{"formula": "amorphous In-Zn oxide (In:Zn = 2:1)", "case": "O atom (bonded to 2 In and 2 Zn at 1.97 to 2.18 Å), defect-free, quenched sample 8", "xc": "r2SCAN with semicore states", "remark": "such values missed their lab check; a learned potential made the glass", "nuclear quadrupole coupling constant C_Q of ¹⁷O [MHz]": 1.57}
{"formula": "amorphous oxide with a metal composition of In:Ga:Zn = 10:1:1", "case": "O atom (bonded to 3 In; 2.93 Å from the defect) at an O vacancy with one H 2.1 Å away (charge -1; as H on metal; the missing O was bonded to 3 In and 1 Zn; the metals nearest to the vacant site are In at 1.6 Å, In at 1.8 Å, Zn at 2.4 Å, In at 2.8 Å and In at 3.5 Å)", "xc": "r²SCAN", "remark": "such values missed their lab check; a learned potential made the glass; it may ionize in a larger cell; metals trap two of the electrons, and in HSE06 such forms are almost never as stable as charge +1; the sign means little, as η is near 1", "nuclear quadrupole coupling constant C_Q of ¹⁷O [MHz]": 3.14, "quadrupole asymmetry parameter η": 0.93}
{"formula": "amorphous oxide with a metal composition of In:Ga:Zn = 2:3:1", "case": "O atom (bonded to 2 Ga and 1 Zn at 1.81 to 1.93 Å), no defects, quench #7", "xc": "LAK on r2SCAN geometries", "remark": "such values missed their lab check; a learned potential made the glass", "nuclear quadrupole coupling constant C_Q of ¹⁷O [MHz]": 4.25}
{"formula": "amorphous Ga-Zn-O with Ga:Zn = 1:2", "case": "O atom (bonded to 2 Ga and 1 Zn at 1.86 to 1.89 Å), no defects, quench #6", "xc": "r2SCAN with semicore states", "remark": "such values missed their lab check; a learned potential made the glass", "nuclear quadrupole coupling constant C_Q of ¹⁷O [MHz]": 4.52}
{"formula": "amorphous In-Ga-O with In:Ga = 1:2", "case": "O atom (bonded to 2 In and 2 Ga at 1.85 to 2.63 Å), no defects, quench #6", "xc": "LAK on r2SCAN geometries", "remark": "such values missed their lab check; a learned potential made the glass", "nuclear quadrupole coupling constant C_Q of ¹⁷O [MHz]": 3.79}
{"formula": "amorphous Ga-Zn-O with Ga:Zn = 2:1", "case": "O atom (bonded to 2 Ga and 1 Zn; 2.72 Å from the defect) at interstitial H (charge +1; as a hydroxyl; nearest metals Ga at 2.4 Å, Zn at 2.4 Å, Ga at 2.6 Å, Ga at 3.1 Å and Ga at 3.3 Å)", "xc": "HSE06 on r2SCAN geometries", "remark": "such values missed their lab check; a learned potential made the glass", "nuclear quadrupole coupling constant C_Q of ¹⁷O [MHz]": 5.56}
{"formula": "am-In2O3", "case": "O atom (bonded to 4 In; 3.01 Å from the defect) at an O vacancy (charge +2; the missing O was bonded to 4 In; nearest metals In at 2.4 Å, In at 2.4 Å, In at 2.4 Å, In at 2.5 Å and In at 3.1 Å)", "xc": "LAK on r2SCAN geometries", "remark": "such values missed their lab check; a learned potential made the glass", "nuclear quadrupole coupling constant C_Q of ¹⁷O [MHz]": 0.50}
{"formula": "amorphous In-Zn-O with In:Zn = 1:2", "case": "O atom (bonded to 1 In and 3 Zn; to 2 In and 2 Zn without the defect; 2.90 Å from the defect) at interstitial H (charge -1; as a hydroxyl; nearest metals Zn at 2.2 Å, Zn at 2.2 Å, Zn at 2.6 Å, In at 2.7 Å and In at 2.9 Å)", "xc": "LAK on r2SCAN geometries", "remark": "such values missed their lab check; a learned potential made the glass; it may ionize in a larger cell; metals trap two of the electrons, and in HSE06 such forms are almost never as stable as charge +1", "nuclear quadrupole coupling constant C_Q of ¹⁷O [MHz]": 1.54}
{"formula": "low-density a-InGaZnO4 model with ρ = 5.53 g·cm⁻³", "case": "O atom (bonded to 2 Ga and 1 Zn; 2.80 Å from the defect) at two interstitial H from a split H2 (charge 0; as one H on metal and a hydroxyl; the metals nearest to either H are Zn at 1.6 Å, Ga at 2.4 Å, Zn at 2.5 Å, Ga at 2.6 Å and Zn at 2.7 Å)", "xc": "HSE06 on r2SCAN geometries", "remark": "such values missed their lab check; a learned potential made the glass", "nuclear quadrupole coupling constant C_Q of ¹⁷O [MHz]": -5.12}
{"formula": "amorphous oxide with a metal composition of In:Ga:Zn = 1:2:1", "case": "O atom (bonded to 2 Ga and 1 Zn; 3.72 Å from the defect) at interstitial H (charge -1; as a hydroxyl; nearest metals Ga at 2.4 Å, Ga at 2.4 Å, In at 2.8 Å, Ga at 2.9 Å and Ga at 3.0 Å)", "xc": "LAK on r2SCAN geometries", "remark": "such values missed their lab check; a learned potential made the glass; it may ionize in a larger cell; metals trap two of the electrons, and in HSE06 such forms are almost never as stable as charge +1; includes a lasting rearrangement of the glass", "nuclear quadrupole coupling constant C_Q of ¹⁷O [MHz]": 5.48}
{"formula": "amorphous oxide with a metal composition of In:Ga:Zn = 1:1:2", "case": "O atom (bonded to 1 In and 2 Zn; 2.82 Å from the defect) at an O vacancy with one H 3.1 Å away (charge -1; as H on metal; the missing O was bonded to 1 In, 1 Ga and 2 Zn; the metals nearest to the vacant site are In at 1.7 Å, In at 2.1 Å, Zn at 2.2 Å, Ga at 2.7 Å and Zn at 3.2 Å)", "xc": "r²SCAN", "remark": "such values missed their lab check; a learned potential made the glass; metals trap two of the electrons, and in HSE06 such forms are almost never as stable as charge +1; includes a lasting rearrangement of the glass", "nuclear quadrupole coupling constant C_Q of ¹⁷O [MHz]": 4.12, "quadrupole asymmetry parameter η": 0.55}
{"formula": "amorphous oxide with a metal composition of In:Ga:Zn = 3:2:1", "case": "O atom (bonded to 1 In, 1 Ga and 1 Zn; 3.43 Å from the defect) at an O vacancy (charge 0; the missing O was bonded to 1 In and 2 Ga; nearest metals Ga at 1.5 Å, Ga at 1.7 Å, In at 2.7 Å, Ga at 3.3 Å and Zn at 3.6 Å)", "xc": "r²SCAN", "remark": "such values missed their lab check; a learned potential made the glass", "nuclear quadrupole coupling constant C_Q of ¹⁷O [MHz]": 4.15, "quadrupole asymmetry parameter η": 0.85}
{"formula": "amorphous oxide with a metal composition of In:Ga:Zn = 4:2:3", "case": "O atom (bonded to 1 In, 1 Ga and 1 Zn; to 2 In, 1 Ga and 1 Zn without the defect; 3.54 Å from the defect) at an O vacancy with one H 2.8 Å away (charge -1; as H on metal; the missing O was bonded to 3 In; the metals nearest to the vacant site are In at 1.9 Å, In at 2.0 Å, In at 2.5 Å, In at 3.1 Å and In at 3.2 Å)", "xc": "r²SCAN", "remark": "such values missed their lab check; a learned potential made the glass; metals trap two of the electrons, and in HSE06 such forms are almost never as stable as charge +1", "nuclear quadrupole coupling constant C_Q of ¹⁷O [MHz]": 2.93, "quadrupole asymmetry parameter η": 0.80}
{"formula": "amorphous In-Ga oxide (In:Ga = 1:5)", "case": "O atom (bonded to 3 Ga at 1.86 to 1.94 Å), defect-free, quenched sample 3", "xc": "r2SCAN with semicore states", "remark": "such values missed their lab check; a learned potential made the glass", "nuclear quadrupole coupling constant C_Q of ¹⁷O [MHz]": 4.98}
{"formula": "amorphous In-Ga-Zn oxide (In:Ga:Zn = 1:4:1)", "case": "O atom (bonded to 2 Ga and 1 Zn; 3.80 Å from the defect) at interstitial H (charge +1; as a hydroxyl; nearest metals Zn at 2.5 Å, Ga at 2.6 Å, In at 2.6 Å, Ga at 2.8 Å and Ga at 2.8 Å)", "xc": "HSE06 on r2SCAN geometries", "remark": "such values missed their lab check; a learned potential made the glass; includes a lasting rearrangement of the glass", "nuclear quadrupole coupling constant C_Q of ¹⁷O [MHz]": 5.48}
{"formula": "amorphous oxide with a metal composition of In:Ga:Zn = 5:1:6", "case": "O atom (bonded to 1 In and 3 Zn; 3.67 Å from the defect) (the higher in coupling of 2 such) at interstitial H (charge +1; as a hydroxyl; nearest metals Zn at 2.2 Å, In at 2.5 Å, Zn at 2.5 Å, In at 2.5 Å and In at 2.6 Å)", "xc": "r²SCAN", "remark": "such values missed their lab check; a learned potential made the glass", "nuclear quadrupole coupling constant C_Q of ¹⁷O [MHz]": 1.71, "quadrupole asymmetry parameter η": 0.39}
{"formula": "amorphous In-Ga-O with In:Ga = 2:1", "case": "O atom (bonded to 3 In and 1 Ga; 2.59 Å from the defect) at interstitial H (charge +1; as a hydroxyl; nearest metals In at 2.5 Å, In at 2.5 Å, In at 2.6 Å, In at 2.9 Å and Ga at 3.0 Å)", "xc": "r²SCAN", "remark": "such values missed their lab check; a learned potential made the glass", "nuclear quadrupole coupling constant C_Q of ¹⁷O [MHz]": 3.35, "quadrupole asymmetry parameter η": 0.73}
{"formula": "amorphous oxide with a metal composition of In:Ga:Zn = 1:3:2", "case": "O atom (bonded to 1 In and 2 Ga; 2.84 Å from the defect) at interstitial H (charge -1; as H on metal; nearest metals Ga at 1.8 Å, In at 1.9 Å, Ga at 3.1 Å, Ga at 3.3 Å and Ga at 3.3 Å)", "xc": "HSE06 on r2SCAN geometries", "remark": "such values missed their lab check; a learned potential made the glass; usually not the lowest form at this charge; includes a lasting rearrangement of the glass", "nuclear quadrupole coupling constant C_Q of ¹⁷O [MHz]": 4.14}
{"formula": "amorphous oxide with a metal composition of In:Ga:Zn = 2:1:3", "case": "O atom (bonded to 2 In and 2 Zn; 3.95 Å from the defect) at interstitial H (charge -1; as H on metal; nearest metals Zn at 1.6 Å, In at 1.9 Å, Zn at 2.4 Å, Zn at 2.5 Å and Ga at 2.9 Å)", "xc": "LAK on r2SCAN geometries", "remark": "such values missed their lab check; a learned potential made the glass; usually not the lowest form at this charge", "nuclear quadrupole coupling constant C_Q of ¹⁷O [MHz]": -0.56}
{"formula": "amorphous Ga-Zn-O with Ga:Zn = 1:5", "case": "O atom (bonded to 4 Zn; 3.71 Å from the defect) at interstitial H (charge +1; as a hydroxyl; nearest metals Zn at 2.4 Å, Zn at 2.6 Å, Zn at 3.1 Å, Ga at 3.1 Å and Zn at 3.1 Å)", "xc": "HSE06 on r2SCAN geometries", "remark": "such values missed their lab check; a learned potential made the glass", "nuclear quadrupole coupling constant C_Q of ¹⁷O [MHz]": -1.58}
{"formula": "amorphous Ga-Zn-O with Ga:Zn = 5:1", "case": "O atom (bonded to 3 Ga at 1.85 to 1.91 Å) (the higher in coupling of 2 such), no defects, quench #6", "xc": "r2SCAN with semicore states", "remark": "such values missed their lab check; a learned potential made the glass", "nuclear quadrupole coupling constant C_Q of ¹⁷O [MHz]": 6.40}
{"formula": "amorphous oxide with a metal composition of In:Ga:Zn = 3:1:2", "case": "O atom (bonded to 1 In, 2 Ga and 1 Zn; 3.89 Å from the defect) at interstitial H (charge +1; as a hydroxyl; nearest metals In at 2.5 Å, Ga at 2.5 Å, In at 2.6 Å, In at 2.7 Å and Zn at 2.8 Å)", "xc": "r²SCAN", "remark": "such values missed their lab check; a learned potential made the glass", "nuclear quadrupole coupling constant C_Q of ¹⁷O [MHz]": 2.95, "quadrupole asymmetry parameter η": 0.57}
{"formula": "amorphous In-Zn-O with In:Zn = 1:3", "case": "O atom (bonded to 2 In and 2 Zn; 3.74 Å from the defect) at interstitial H (charge -1; as H on metal; nearest metals Zn at 1.6 Å, Zn at 1.7 Å, Zn at 2.0 Å, Zn at 2.6 Å and Zn at 3.4 Å)", "xc": "r²SCAN", "remark": "such values missed their lab check; a learned potential made the glass; usually not the lowest form at this charge", "nuclear quadrupole coupling constant C_Q of ¹⁷O [MHz]": 2.07, "quadrupole asymmetry parameter η": 0.79}
{"formula": "amorphous oxide with a metal composition of In:Ga:Zn = 1:1:4", "case": "O atom (bonded to 2 In and 2 Zn; 3.98 Å from the defect) at an O vacancy (charge +2; the missing O was bonded to 1 In, 1 Ga and 2 Zn; nearest metals Zn at 2.1 Å, Zn at 2.3 Å, Ga at 2.3 Å, In at 2.6 Å and Ga at 2.9 Å)", "xc": "LAK on r2SCAN geometries", "remark": "such values missed their lab check; a learned potential made the glass", "nuclear quadrupole coupling constant C_Q of ¹⁷O [MHz]": 2.49}
{"formula": "amorphous In-Zn-O with In:Zn = 5:1", "case": "O atom (bonded to 2 In and 1 Zn; 2.27 Å from the defect) at interstitial H (charge -1; as a hydroxyl; nearest metals Zn at 2.6 Å, In at 2.6 Å, In at 2.7 Å, In at 2.8 Å and In at 2.8 Å)", "xc": "LAK on r2SCAN geometries", "remark": "such values missed their lab check; a learned potential made the glass; it may ionize in a larger cell; metals trap two of the electrons, and in HSE06 such forms are almost never as stable as charge +1; includes a lasting rearrangement of the glass", "nuclear quadrupole coupling constant C_Q of ¹⁷O [MHz]": 2.21}
{"formula": "amorphous Ga-Zn-O with Ga:Zn = 1:1", "case": "O atom (bonded to 2 Ga and 1 Zn; 2.87 Å from the defect) at interstitial H (charge -1; as H on metal; nearest metals Zn at 1.6 Å, Zn at 1.7 Å, Ga at 3.2 Å, Ga at 3.2 Å and Ga at 3.5 Å)", "xc": "LAK on r2SCAN geometries", "remark": "such values missed their lab check; a learned potential made the glass; usually not the lowest form at this charge; includes a lasting rearrangement of the glass", "nuclear quadrupole coupling constant C_Q of ¹⁷O [MHz]": 4.80}
{"formula": "amorphous In-Ga oxide (In:Ga = 3:1)", "case": "O atom (bonded to 2 In and 1 Ga; 2.92 Å from the defect) at an O vacancy with one H 3.6 Å away (charge -1; as H on metal; the missing O was bonded to 3 In and 1 Ga; the metals nearest to the vacant site are Ga at 1.3 Å, In at 1.7 Å, In at 2.6 Å, In at 2.6 Å and In at 3.7 Å)", "xc": "r²SCAN", "remark": "such values missed their lab check; a learned potential made the glass; metals trap two of the electrons, and in HSE06 such forms are almost never as stable as charge +1", "nuclear quadrupole coupling constant C_Q of ¹⁷O [MHz]": 4.31, "quadrupole asymmetry parameter η": 0.69}
{"formula": "amorphous In-Ga-O with In:Ga = 1:1", "case": "O atom (bonded to 2 In and 1 Ga; 2.82 Å from the defect) at an O vacancy holding one H (charge -1; as H on metal; the missing O was bonded to 3 In and 1 Ga; nearest metals Ga at 1.7 Å, In at 2.0 Å, In at 2.4 Å, In at 2.7 Å and In at 2.9 Å)", "xc": "r²SCAN", "remark": "such values missed their lab check; a learned potential made the glass; the structure isn't a minimum in HSE06; it may ionize in a larger cell; metals trap two of the electrons, and in HSE06 such forms are almost never as stable as charge +1", "nuclear quadrupole coupling constant C_Q of ¹⁷O [MHz]": 5.03, "quadrupole asymmetry parameter η": 0.82}
{"formula": "amorphous oxide with a metal composition of In:Ga:Zn = 3:1:1", "case": "O atom (bonded to 2 In and 1 Zn; to 3 In and 1 Zn without the defect; 3.45 Å from the defect) at interstitial H (charge -1; as a hydroxyl; nearest metals In at 2.6 Å, Zn at 2.8 Å, In at 2.8 Å, In at 2.9 Å and In at 3.0 Å)", "xc": "HSE06 on r2SCAN geometries", "remark": "such values missed their lab check; a learned potential made the glass; it may ionize in a larger cell; metals trap two of the electrons, and in HSE06 such forms are almost never as stable as charge +1; includes a lasting rearrangement of the glass", "nuclear quadrupole coupling constant C_Q of ¹⁷O [MHz]": 2.17}
{"formula": "amorphous oxide with a metal composition of In:Ga:Zn = 2:1:1", "case": "O atom (bonded to 1 In, 1 Ga and 1 Zn; 3.36 Å from the defect) at an O vacancy (charge 0; the missing O was bonded to 1 In and 2 Ga; nearest metals In at 1.6 Å, Ga at 1.7 Å, Ga at 2.2 Å, Zn at 3.4 Å and Zn at 3.5 Å)", "xc": "HSE06 on r2SCAN geometries", "remark": "such values missed their lab check; a learned potential made the glass", "nuclear quadrupole coupling constant C_Q of ¹⁷O [MHz]": 6.09}
{"formula": "amorphous oxide with a metal composition of In:Ga:Zn = 2:1:2", "case": "O atom (bonded to 3 In at 2.07 to 2.12 Å), no defects, quench #6", "xc": "r2SCAN with semicore states", "remark": "such values missed their lab check; a learned potential made the glass", "nuclear quadrupole coupling constant C_Q of ¹⁷O [MHz]": 4.98}